First-principles data

LAK on r2SCAN geometries run on amorphous In-Zn oxide (In:Zn = 5:1), H atom (neighbours In at 1.86 Å (which has 5 O), In at 2.03 Å (5 O); nearest O at 2.44 and 2.53 Å) at interstitial H (charge -1; as H on metal; nearest metals In at 1.9 Å, In at 2.0 Å, Zn at 2.7 Å, In at 2.9 Å and In at 3.5 Å) (remark: such values missed their lab check, which had only other elements; a learned potential made the glass; usually not the lowest form at this charge; includes a lasting rearrangement of the glass) finished: ²H NMR quadrupolar coupling parameter C_Q = 0.061 MHz, quadrupolar asymmetry = 0.13
LAK on r2SCAN geometries run on a-In-Ga-O (cation ratio In:Ga = 3:1), H atom (neighbours In at 1.90 Å (which has 5 O), In at 2.38 Å (5 O); nearest O at 2.44 and 2.46 Å; H at 1.48 Å) at two interstitial H from a split H2 (charge 0; as one H on metal and a hydroxyl; the metals nearest to either H are In at 1.9 Å, In at 2.4 Å, Ga at 2.4 Å, In at 2.5 Å and In at 2.9 Å) (remark: such values missed their lab check, which had only other elements; a learned potential made the glass) finished: ²H NMR quadrupolar coupling parameter C_Q = 0.035 MHz, quadrupolar asymmetry = 0.46
DFT (r2SCAN) run on amorphous In₂O₃, H atom (neighbours In at 1.96 Å (which has 5 O), In at 2.00 Å (5 O); nearest O at 2.66 and 2.67 Å) at an O vacancy holding two H (charge +2; as one H on metal and a hydroxyl; the missing O was bonded to 4 In; nearest metals In at 2.1 Å, In at 2.1 Å, In at 2.4 Å, In at 2.6 Å and In at 3.5 Å) (remark: such values missed their lab check, which had only other elements; a learned potential made the glass) finished: ²H NMR quadrupolar coupling parameter C_Q = 0.030 MHz, quadrupolar asymmetry = 0.87
DFT (r2SCAN) run on a-Ga-Zn-O (cation ratio Ga:Zn = 2:1), H atom (of a hydroxyl; nearest O at 0.966 and 2.51 Å; its O has Ga at 1.93 Å (which has 4 O), Ga at 2.15 Å (6 O)) at interstitial H (charge -1; as a hydroxyl; nearest metals Ga at 2.5 Å, Ga at 2.7 Å, Ga at 3.1 Å, Ga at 3.3 Å and Ga at 3.3 Å) (remark: such values missed their lab check, which had only other elements; a learned potential made the glass; metals trap two of the electrons; includes a lasting rearrangement of the glass) finished: ²H NMR quadrupolar coupling parameter C_Q = 0.303 MHz, quadrupolar asymmetry = 0.05
HSE06 on r2SCAN geometries run on non-crystalline In–Ga–Zn oxide with [In]:[Ga]:[Zn] = 1:4:1, H atom (neighbours Zn at 1.79 Å (which has 3 O), In at 1.90 Å (5 O); nearest O at 2.48 and 2.63 Å) at an O vacancy holding one H (charge -1; as H on metal; the missing O was bonded to 1 In, 1 Ga and 1 Zn; nearest metals Ga at 1.5 Å, In at 1.8 Å, Zn at 2.3 Å, In at 3.4 Å and Ga at 3.6 Å) (remark: such values missed their lab check, which had only other elements; a learned potential made the glass; metals trap two of the electrons, and in HSE06 such forms are almost never as stable as charge +1) finished: ²H NMR quadrupolar coupling parameter C_Q = 0.038 MHz, quadrupolar asymmetry = 0.81
HSE06 on r2SCAN geometries run on non-crystalline In–Ga–Zn oxide with [In]:[Ga]:[Zn] = 2:3:1, H atom (neighbours Ga at 1.65 Å (which has 4 O), Zn at 1.72 Å (3 O); nearest O at 2.53 and 2.58 Å) at an O vacancy with one H 2.0 Å away (charge -1; as H on metal; the missing O was bonded to 1 In and 2 Ga; the metals nearest to the vacant site are In at 1.5 Å, Ga at 2.0 Å, Ga at 2.6 Å, Zn at 3.3 Å and Ga at 3.4 Å) (remark: such values missed their lab check, which had only other elements; a learned potential made the glass; it may ionize in a larger cell; metals trap two of the electrons, and in HSE06 such forms are almost never as stable as charge +1) finished: ²H NMR quadrupolar coupling parameter C_Q = 0.087 MHz, quadrupolar asymmetry = 0.14
HSE06 on r2SCAN geometries run on a-In-Ga-O (cation ratio In:Ga = 1:5), H atom (of a hydroxyl; nearest O at 0.991 and 1.68 Å; its O has Ga at 2.02 Å (which has 5 O), Ga at 2.15 Å (5 O), In at 2.32 Å (6 O)) at interstitial H (charge +1; as a hydroxyl; nearest metals Ga at 2.5 Å, Ga at 2.6 Å, In at 2.8 Å, Ga at 2.8 Å and Ga at 2.8 Å) (remark: such values missed their lab check, which had only other elements; a learned potential made the glass; includes a lasting rearrangement of the glass) finished: ²H NMR quadrupolar coupling parameter C_Q = 0.215 MHz, quadrupolar asymmetry = 0.05
DFT (r2SCAN) run on a-In-Zn-O (cation ratio In:Zn = 2:1), H atom (of a hydroxyl; nearest O at 0.983 and 1.99 Å; its O has Zn at 1.99 Å (which has 4 O), In at 2.30 Å (6 O), In at 2.46 Å (6 O)) at interstitial H (charge +1; as a hydroxyl; nearest metals Zn at 2.4 Å, Zn at 2.6 Å, In at 2.7 Å, In at 2.9 Å and In at 2.9 Å) (remark: such values missed their lab check, which had only other elements; a learned potential made the glass) finished: ²H NMR quadrupolar coupling parameter C_Q = 0.242 MHz, quadrupolar asymmetry = 0.04
LAK on r2SCAN geometries run on non-crystalline In–Ga–Zn oxide with [In]:[Ga]:[Zn] = 5:1:3, H atom (of a hydroxyl; nearest O at 0.968 and 2.28 Å; its O has Zn at 2.15 Å (which has 4 O), In at 2.22 Å (6 O), Zn at 2.33 Å (5 O)) at interstitial H (charge -1; as a hydroxyl; nearest metals Zn at 2.5 Å, Zn at 2.8 Å, In at 2.8 Å, In at 2.8 Å and Zn at 2.8 Å) (remark: such values missed their lab check, which had only other elements; a learned potential made the glass; it may ionize in a larger cell; metals trap two of the electrons, and in HSE06 such forms are almost never as stable as charge +1; includes a lasting rearrangement of the glass) finished: ²H NMR quadrupolar coupling parameter C_Q = 0.296 MHz, quadrupolar asymmetry = 0.01
DFT (r2SCAN) run on a-Ga-Zn-O (cation ratio Ga:Zn = 1:2), H atom (neighbours Ga at 1.54 Å (which has 3 O); nearest O at 2.68 and 2.73 Å; H at 2.07 Å) at an O vacancy holding two H (charge 0; as two H on metals; the missing O was bonded to 1 Ga and 3 Zn; nearest metals Zn at 2.0 Å, Ga at 2.2 Å, Zn at 2.3 Å, Zn at 2.3 Å and Ga at 3.3 Å) (remark: such values missed their lab check, which had only other elements; a learned potential made the glass) finished: ²H NMR quadrupolar coupling parameter C_Q = 0.084 MHz, quadrupolar asymmetry = 0.04
DFT (r2SCAN) run on a-In-Ga-O (cation ratio In:Ga = 2:1), H atom (neighbours Ga at 1.72 Å (which has 4 O), In at 1.90 Å (4 O); nearest O at 2.52 and 2.53 Å) at interstitial H (charge -1; as H on metal; nearest metals Ga at 1.7 Å, In at 1.9 Å, In at 2.9 Å, In at 3.2 Å and Ga at 3.6 Å) (remark: such values missed their lab check, which had only other elements; a learned potential made the glass; usually not the lowest form at this charge) finished: ²H NMR quadrupolar coupling parameter C_Q = 0.063 MHz, quadrupolar asymmetry = 0.28
LAK on r2SCAN geometries run on amorphous In-Zn oxide (In:Zn = 1:2), H atom (neighbours In at 1.80 Å (which has 4 O); nearest O at 2.71 and 2.73 Å) at an O vacancy holding two H (charge 0; as two H on metals; the missing O was bonded to 1 In and 3 Zn; nearest metals Zn at 1.9 Å, Zn at 2.0 Å, In at 2.1 Å, Zn at 2.7 Å and Zn at 2.9 Å) (remark: such values missed their lab check, which had only other elements; a learned potential made the glass) finished: ²H NMR quadrupolar coupling parameter C_Q = 0.053 MHz, quadrupolar asymmetry = 0.04
HSE06 on r2SCAN geometries run on amorphous In-Ga-Zn oxide (In:Ga:Zn = 1:3:6), H atom (of a hydroxyl; nearest O at 0.984 and 1.66 Å; its O has Zn at 1.96 Å (which has 3 O), In at 2.12 Å (6 O)) at interstitial H (charge -1; as a hydroxyl; nearest metals Zn at 2.3 Å, Zn at 2.3 Å, Zn at 2.6 Å, Zn at 2.7 Å and In at 2.8 Å) (remark: such values missed their lab check, which had only other elements; a learned potential made the glass; metals trap two of the electrons, and in HSE06 such forms are almost never as stable as charge +1) finished: ²H NMR quadrupolar coupling parameter C_Q = 0.225 MHz, quadrupolar asymmetry = 0.05
DFT (r2SCAN) run on a-In-Zn-O (cation ratio In:Zn = 1:3), H atom (of a hydroxyl; nearest O at 0.982 and 1.98 Å; its O has Zn at 2.07 Å (which has 5 O), Zn at 2.17 Å (4 O), In at 2.21 Å (5 O)) at interstitial H (charge -1; as a hydroxyl; nearest metals In at 2.4 Å, In at 2.5 Å, Zn at 2.6 Å, Zn at 2.8 Å and In at 3.0 Å) (remark: such values missed their lab check, which had only other elements; a learned potential made the glass; it may ionize in a larger cell; metals trap two of the electrons, and in HSE06 such forms are almost never as stable as charge +1) finished: ²H NMR quadrupolar coupling parameter C_Q = 0.245 MHz, quadrupolar asymmetry = 0.11
DFT (r2SCAN) run on low-density a-InGaZnO₄ (ρ = 5.53 g/cm³), H atom (neighbours Zn at 1.55 Å (which has 2 O), Zn at 1.81 Å (4 O); nearest O at 2.56 and 2.56 Å) at an O vacancy holding two H (charge 0; as two H on metals; the missing O was bonded to 3 In and 1 Ga; nearest metals Ga at 1.9 Å, In at 2.3 Å, In at 2.4 Å, In at 2.8 Å and Zn at 3.3 Å) (remark: such values missed their lab check, which had only other elements; a learned potential made the glass; includes a lasting rearrangement of the glass) finished: ²H NMR quadrupolar coupling parameter C_Q = 0.076 MHz, quadrupolar asymmetry = 0.28
DFT (r2SCAN) run on non-crystalline In–Ga–Zn oxide with [In]:[Ga]:[Zn] = 2:1:3, H atom (neighbours In at 1.84 Å (which has 4 O), Ga at 1.89 Å (5 O); nearest O at 2.50 and 2.64 Å) at interstitial H (charge -1; as H on metal; nearest metals In at 1.8 Å, Ga at 1.9 Å, Zn at 2.5 Å, Zn at 3.2 Å and In at 3.3 Å) (remark: such values missed their lab check, which had only other elements; a learned potential made the glass; usually not the lowest form at this charge; includes a lasting rearrangement of the glass) finished: ²H NMR quadrupolar coupling parameter C_Q = 0.055 MHz, quadrupolar asymmetry = 0.22
DFT (r2SCAN) run on non-crystalline In–Ga–Zn oxide with [In]:[Ga]:[Zn] = 1:2:1, H atom (neighbours Ga at 1.60 Å (which has 3 O), Zn at 1.96 Å (3 O); nearest O at 2.67 and 2.73 Å) at an O vacancy holding one H (charge -1; as H on metal; the missing O was bonded to 1 In, 1 Ga and 1 Zn; nearest metals Ga at 1.8 Å, Zn at 2.1 Å, In at 2.6 Å, Zn at 3.0 Å and Ga at 3.2 Å) (remark: such values missed their lab check, which had only other elements; a learned potential made the glass; it may ionize in a larger cell; metals trap two of the electrons, and in HSE06 such forms are almost never as stable as charge +1) finished: ²H NMR quadrupolar coupling parameter C_Q = 0.076 MHz, quadrupolar asymmetry = 0.11
HSE06 on r2SCAN geometries run on non-crystalline In–Ga–Zn oxide with [In]:[Ga]:[Zn] = 4:1:1, H atom (neighbours Ga at 1.78 Å (which has 4 O), In at 1.84 Å (5 O); nearest O at 2.47 and 2.48 Å) at an O vacancy with one H 4.2 Å away (charge -1; as H on metal; the missing O was bonded to 1 In and 2 Ga; the metals nearest to the vacant site are Zn at 1.7 Å, In at 1.8 Å, In at 2.3 Å, In at 2.4 Å and Ga at 3.5 Å) (remark: such values missed their lab check, which had only other elements; a learned potential made the glass; metals trap two of the electrons, and in HSE06 such forms are almost never as stable as charge +1) finished: ²H NMR quadrupolar coupling parameter C_Q = 0.073 MHz, quadrupolar asymmetry = 0.16